{"formula": "α-cristobalite SiO2(101) with a surface NH2 density of 4.9 nm⁻²", "case": "band of the scissor of NH2 bonded to Si (one mode per cell) at the reacting site after the step N-H* + Hf(NEtMe)4 → N-Hf(NEtMe)3* + HNEtMe, cell area 1.6 nm²", "xc": "rev-vdW-DF2", "remark": "not checked against measurements; one of several forms of this termination; the product may have lower forms", "per-cell infrared absorption intensity for light polarized normal to the surface [km/mol]": 12}
{"formula": "otherwise H-covered Si(110)", "case": "band of the rock of SiH3 bonded to Si (2 modes per cell) at the reacting site after the step Si2H6(g) → Si2H5* + H* (at two bonded surface atoms (bare Ge and bare Ge)), 1.3 nm² cell", "xc": "rev-vdW-DF2", "remark": "not checked against measurements; the product may have lower forms", "per-cell infrared absorption intensity for light polarized normal to the surface [km/mol]": 9.3}